Computed values

Task: estimate the DFT-HSE06 result for Mn2GaC in P63/mmc (on the lattice of Mo2GaC).
Answer: magnetic moment 1.6 μB per atom

Q: What does DFT-r2SCAN give for PtNi5 in P-6m2?
A: The magnetic moment is 0.7 μB per atom.

Q: What does DD-RSH-CAM give for Mg3NiO4 in Pm-3m (under uniaxial strain of -1.5% in the [110] direction)?
A: The magnetic moment is 0.0 μB per atom.

Task: estimate the DFT (LDA) result for FeInRh2 in P4/mmm (at 9 gigapascals).
Answer: magnetic moment 1.0 μB per atom